Simulation summary

Calculations on Zn substituting for In in ZB AsIn (charge -1) with HSE (remark: its small supercell probably lowers the symmetry) yield a distance from Zn to As (the 4 nearest As) of 2.51 Å and a stretching force constant between Zn and As (the 4 nearest As) of 3.6 eV/Å².